barium tin niobium oxide Ba₆SnNb₄O₁₈ in R3̄m, substitutional antimony impurity at the tin site by r²SCAN with HSE06 band edges => N_unpaired (q = +1) 0.00, N_unpaired (q = 0) 1
K₄Ru₂OCl₁₀ in I4/mmm, vacant potassium site, direct coordinates 0 0.5 0, Wyckoff symbol 4c by r²SCAN+rVV10 with HSE06 band edges => N_unpaired (q = 0) 1, N_unpaired (q = -1) 0.00